First-principles data

Q: What does harmonic transition-state theory on optB88-vdW//rev-vdW-DF2 give for the elementary step CH$_{3}$NCCH* + O* → CH$_{2}$NCCH* + OH* on Ru(10-11) (remark: the same calculation in rev-vdW-DF2 missed its lab check on barriers)?
A: The lg(k$_{f}$/s⁻¹) at 200 °C, site-normalised, unit coverages is -3.3, the lg(k$_{f}$/s⁻¹) at 300 °C, site-normalised, unit coverages is -0.5, the lg(k$_{f}$/s⁻¹) at 400 °C, site-normalised, unit coverages is 1.4 and the log10 of the reverse rate constant in s⁻¹ at 300 °C, per site at unit coverages is 5.0.

Task: estimate the harmonic transition-state theory on RPBE//rev-vdW-DF2 result for the reaction SiI3N(CH3)2* → SiI2N(CH3)2* + I* on Si-terminated tetragonal MoSi2(112) (remark: the reactant is unbound in this method, so this means little).
Answer: log10 of the rate constant of the forward reaction in s⁻¹ at 200 °C 9.6, log10 of the rate constant of the forward reaction in s⁻¹ at 300 °C 10.2 and log10 of the rate constant of the forward reaction in s⁻¹ at 400 °C 10.6

Q: What does harmonic transition-state theory on rev-vdW-DF2 give for cyclo[C(CH$_{2}$)CHCHCHCH]* → cyclo[C(CH)CHCHCHCH]* + H* on Rh(211) (remark: this method missed its lab check on barriers)?
A: The log10 of the rate constant of the forward reaction in s⁻¹ at 200 °C is 5.9, the log10 of the rate constant of the forward reaction in s⁻¹ at 300 °C is 7.1, the log10 of the rate constant of the forward reaction in s⁻¹ at 400 °C is 7.9, the log10 of the reverse rate constant in s⁻¹ at 300 °C, per site at unit coverages is 8.5 and the log10 of the probability of reaction per surface impingement from the gas at 300 °C is 0.0.

Q: What does harmonic transition-state theory on RPBE//rev-vdW-DF2 give for the reaction Al(acac)(CH3)2* → Al(CH3)2* + acac* on Mo(321) (acac: acetylacetonate) (remark: the barrier may be far too high, as the path may not begin at the reactant's lowest pose)?
A: The log10 of the rate constant of the forward reaction in s⁻¹ at 200 °C is 4.2, the log10 of the rate constant of the forward reaction in s⁻¹ at 300 °C is 5.8, the log10 of the rate constant of the forward reaction in s⁻¹ at 400 °C is 7.0, the log10 of the reverse rate constant in s⁻¹ at 300 °C, per site at unit coverages is 4.7 and the log10 of the probability of reaction per surface impingement from the gas at 300 °C is -1.6.

Task: estimate the harmonic transition-state theory on rev-vdW-DF2 result for the decomposition of surface-bound AlHF$_{2}$ to surface-bound AlF$_{2}$ and hydrogen adatom on Ir(111) (remark: this method missed its lab check on barriers; a bond is so stretched that an adsorbate may be little more than its pieces; no saddle was found on the path).
Answer: log10 of the rate constant of the forward reaction in s⁻¹ at 200 °C 12.0, log10 of the rate constant of the forward reaction in s⁻¹ at 300 °C 12.3 and log10 of the rate constant of the forward reaction in s⁻¹ at 400 °C 12.6

Q: What does harmonic transition-state theory on r²SCAN+rVV10//rev-vdW-DF2 give for the reaction HiPr-amd* → iPr-amd* + H* on Ni/Si-terminated NiSi(111) (HiPr-amd: N,N'-diisopropylacetamidine, iPr-amd: N,N'-diisopropylacetamidinate) (remark: the same calculation in rev-vdW-DF2 missed its lab check on barriers)?
A: The log10 of the rate constant of the forward reaction in s⁻¹ at 200 °C is 8.2, the log10 of the rate constant of the forward reaction in s⁻¹ at 300 °C is 9.0, the log10 of the rate constant of the forward reaction in s⁻¹ at 400 °C is 9.7, the log10 of the reverse rate constant in s⁻¹ at 300 °C, per site at unit coverages is 3.8 and the log10 of the probability of reaction per surface impingement from the gas at 300 °C is 0.0.